Computed values

HSE06 run on AgBi2CuIn12 (I4/mmm) (remark: doubtful: the cell and its end members may not have kept one structure) finished: energy of mixing from AgIn6Bi and CuIn6Bi in the P4/mmm structure = -1.402 meV/atom
rVV10 run on In2SeS (P63mc), sheet, 1 layer (remark: doubtful) finished: electron affinity = 4.99 eV
r2SCAN run on In5Sc3 (Cmmm), substitutional gallium on the indium site (site 3 of 3), sublattice concentration 1/20 finished: substitution energy = 0.04 eV
SOGGA run on AlCu6Y2 (P-3m1) finished: density of states within about 0.2 eV of the Fermi level = 0.501 states/eV per atom